Computed values

We ran GGA-PBEsol on indium replacing iron (InFe) in L12 Fe3Pt (Pm-3m) (on 1 of 24 sublattice sites) and found that its substitution energy is -0.01 eV.
When zinc replacing copper (ZnCu) (8-fold site) in Sr5Cu3 (Fmmm) (on 1 of 12 sublattice sites) is calculated with PET-OMat-S (machine-learned potential), the substitution energy is -0.50 eV.
We ran GGA-PBEsol on zinc replacing copper (ZnCu) in Cu2FeSnS4 (I-42m) (on 1 of 8 sublattice sites) (remark: not the ground state) and found that its substitution energy is -0.41 eV.
When molybdenum replacing aluminum (MoAl) (next to 8 Al and 3 Mn) in γ2-Mn5Al8 (R3m) (on 1 of 16 sublattice sites) is calculated with PET-OMat-S (machine-learned potential), the substitution energy is 0.09 eV.